Computed values

SevenNet-0 (machine-learned potential) gives AlPd2Y3 (space group P4/mmm) a bulk modulus of 77 GPa.
MACE-MPA-0 (machine-learned potential) predicts that Cu3Ni4Fe (space group P4/mmm) has a bulk modulus of 156 GPa.